First-principles data

r²SCAN+rVV10 shifted to the HSE06 gap predicts that orthorhombic NaU₂O₂Br₆ in Immm has a direct absorption at 589 nm of 0.40 per μm and an efficiency of an ideal solar cell 0.5 μm thick by direct absorption of 11.4 %. r²SCAN+rVV10 shifted to the HSE06 gap gives TlPCl3 in P-1 a direct absorption at 589 nm of 11 per μm. r²SCAN+rVV10 shifted to the HSE06 gap predicts that Rb2MoSe2S in C2/m has a direct absorption at 589 nm of 3.3 per μm. r²SCAN shifted to the HSE06 gap predicts that orthorhombic Na₃CrN₃ in Cmc2₁ has a direct absorption at 589 nm of 23 per μm. r²SCAN+rVV10 shifted to the HSE06 gap gives monoclinic KAgSe₂ in C2/c a direct absorption at 589 nm of 13 per μm. r²SCAN+U shifted to the HSE06 gap gives monoclinic BaYFe₄O₇ in C2 a direct absorption at 589 nm of 4.6 per μm. r²SCAN+U+rVV10 shifted to the HSE06 gap predicts that monoclinic KMgNiCl₆ in C2 has a direct absorption at 589 nm of 11 per μm. r²SCAN+rVV10 shifted to the HSE06 gap gives orthorhombic KZnNpSe₃ in Cmcm a direct absorption at 589 nm of 5.8 per μm. r²SCAN shifted to the HSE06 gap predicts that orthorhombic Sr₂PaO₄ in Pbam has a direct absorption at 589 nm of 7.4 per μm. r²SCAN shifted to the HSE06 gap gives monoclinic La₂TiVS₆ in P2₁/c a direct absorption at 589 nm of 8.2 per μm. r²SCAN shifted to the HSE06 gap gives trigonal LaIrSbO₆ in P312 a direct absorption at 589 nm of 17 per μm. r²SCAN shifted to the HSE06 gap predicts that Au2F5 in C2/c has a direct absorption at 589 nm of 19 per μm.